At the HSE06 level, a (1 0 0)-oriented surface of Cs2RhF4Cl2 (I4/mmm, No. 139) (3.5 Å thin film) shows a surface energy of 0.1 J/m².